compound & space group & case & theory & remark & result \\
\hline
polar orthorhombic (Pca21) HfO2 with La on 6.25% of the cation sites and Ta on 6.25% of the cation sites & - & clamped to the polar phase's (001) plane at +2% biaxial strain, in its own lowest orientation, one quasi-random Hf28La2Ta2O64 cell & r2SCAN+rVV10 & - & effective coordination number of O 3.2; mean bond length of O 2.137 Å \\
GaN(10-10) with one NH2 adsorbed at each top-layer Ga site and one H at each top-layer N site & - & C atom (in C2H3O2, which has no bond to the surface; bonded to 2 O and C) of reacted acetic acid (split into C2H3O2 (with no bond to the surface) and H (on N)), adsorption density 1.01 nm⁻² & r2SCAN on r2SCAN+rVV10 geometries & other products may be lower & Bader charge of C (ground state) 1.68 e; Bader charge of C (with the core hole, counting its charge) 0.46 e; adsorbate's gain of Bader electrons with the core hole (which overstates the charge transfer) 0.15 \\
bare Ni(111) & - & ordered monolayer of the phosphonic acid C6H7O3P (R-PO(OH)2 → RPO3* + H2, R = phenyl), 3.21 molecules per nm², 1 per cell & r2SCAN+rVV10 on rev-vdW-DF2 geometries & not checked against measurements; uncertain by about 0.2 μB & change in the ferromagnetic slab's spin moment on coating 0.3 μB per molecule \\
a-InGaZnO (In:Ga:Zn = 4:1:1) & - & Zn atom (bonded to 4 O; to 5 O without the defect; 3.96 Å from the defect) at an O vacancy (charge +2; the missing O was bonded to 2 In and 1 Ga; nearest metals In at 2.0 Å, Ga at 2.1 Å, In at 2.7 Å, Zn at 3.1 Å and Ga at 3.1 Å) & r2SCAN & such values missed their lab check; a learned potential made the glass; the sign means little, as η is near 1 & quadrupole coupling C_Q of ⁶⁷Zn -15.1 MHz; field-gradient asymmetry η 0.95 \\
3C-carborundum & #216 & substitutional vanadium on the C site, Q = +1 e, N_unpaired = 2, V shifted off the lattice site (quasi-interstitial with adjacent vacancy), free-carrier scattering omitted & r2SCAN + T-matrix and Boltzmann transport & this method missed its lab check on dopants that give free carriers; the defect's scattering is probably a little low; leaves out scattering by the defect's spin or reorientation; may not be converged in the phonon mesh & lattice thermal conductivity at 300 K (1e17 defects/cm³) 501 W/(m K); lattice thermal conductivity at 300 K (1e18 defects/cm³) 471 W/(m K); lattice thermal conductivity at 300 K (1e19 defects/cm³) 346 W/(m K); lattice thermal conductivity at 300 K (1e20 defects/cm³) 167 W/(m K) \\
reaction SiHCl3* → SiHCl2* + Cl* on Si-terminated CoSi2(111) precovered with 4.0 (Cp) per nm² & - & periodic surface cell of 1.49 square nanometres & harmonic transition-state theory on optB88-vdW//rev-vdW-DF2 & the same calculation in rev-vdW-DF2 missed its lab check on clean surfaces' barriers; the layer has a lower arrangement that the search missed; the barrier may be too low, as DFT didn't follow the whole path & log10 of the forward rate constant in s⁻¹ (200 °C) -6.5; log10 of the forward rate constant in s⁻¹ (300 °C) -3.1; log10 of the forward rate constant in s⁻¹ (400 °C) -0.7; log10 of the reaction probability per collision from the gas (300 °C, if the layer doesn't block it) -14.2 \\
S-decorated (10-13)[1-210] symmetric tilt grain boundary in hcp Ru & - & occupying Ru lattice sites, 4.5 solutes per nm² & r2SCAN + Landauer transport & this method missed its lab check on pure metals' clean boundaries; may not be converged & specific resistance added to the clean boundary's 0.273 fΩ m²; specific resistance 0.592 fΩ m²; mean electron reflection probability 51.0 %; Landauer conductance per area 0.8614 ×10¹⁵ S/m² \\
Ge(111), with one Cl on each top Ge atom, after adsorbing 21.7 O per nm² & - & reaction 1/2 O2(g) → O(surface), 1.25 nm² cell & rev-vdW-DF2//r2SCAN+rVV10 & r2SCAN+rVV10 missed its lab check on metals; a rebuilt layer, which a real surface needn't reach & mean reaction energy (from zero up to this coverage) -2.37 eV; mean reaction energy (from 14.4 per nm² up to this coverage) -2.56 eV \\